First-principles data

formula & symmetry & functional & r2SCAN gap with the coupling [eV] \\
\hline
LaAl3H12 & R-3m & r2SCAN with spin–orbit coupling & 3.84 \\
Y4O4S3 & Amm2 & r2SCAN with spin–orbit coupling & 2.42 \\
Na2PbHgF8 & P2/m & r2SCAN with spin–orbit coupling & 2.76 \\
LaAs3S6 & P21/m & r2SCAN with spin–orbit coupling & 0.93 \\
Tl2Zr(BO3)2 & R-3m & r2SCAN with spin–orbit coupling & 3.78 \\
K4As2O7 & C2/c & r2SCAN with spin–orbit coupling & 4.31 \\
SrCeAg2Br8 & P-1 & r2SCAN with spin–orbit coupling & 0.35 \\
TlPbPSe4 & Pna21 & r2SCAN with spin–orbit coupling & 1.31 \\
KTlBaF6 & P-31c & r2SCAN with spin–orbit coupling & 4.45 \\
Cs2Tl3Br5 & C2/m & r2SCAN with spin–orbit coupling & 2.87 \\
Ba3Lu2Zn5O11 & F-43m & r2SCAN with spin–orbit coupling & 2.57 \\
BaSn2F10 & C2/c & r2SCAN with spin–orbit coupling & 5.48 \\